Simulation summary

tetragonal ScIr<sub>2</sub>NiB (No. 123), neutral Ni-on-Ir antisite defect, vs. pure elements, 30 atoms/cell
functional: PET-OMat-S (machine-learned potential)
defect formation energy: 0.30 eV

monoclinic MgPb<sub>2</sub>SnSe<sub>4</sub> (No. 12)
functional: DFT-PBEsol
lowest optical phonon at the zone centre (negative if imaginary): 48.68 cm⁻¹

LiI (Fm-3m), (110) surface, 8.4 Å film
functional: sX-LDA
electron affinity: 2.39 eV
experimental value: LiI (Fm-3m): electron affinity 1.4 eV

SrAg6Sn2 (P4/mmm), Pd substituting for Ag (14-fold site), 1 in 24
functional: DFT-r2SCAN
density of states within about 0.4 eV of the Fermi level: 0.290 states/eV per atom